* KPdCrF₆ (Imma, #74): r²SCAN+U fit to orders, Monte Carlo Curie temperature by the fit to orders 63 K
* InCrSe3 (R3m): r²SCAN+rVV10 fit to orders, Monte Carlo Curie temperature by the fit to orders 193 K
* VTcF₆ (R3̄, #148), transition: Curie: r²SCAN+U fit to orders, Monte Carlo Curie temperature by the fit to orders 271 K
* Mn₂VO₆ (P4₂/mnm, #136), transition: Curie: r²SCAN+U fit to orders, Monte Carlo Curie temperature by the fit to orders 152 K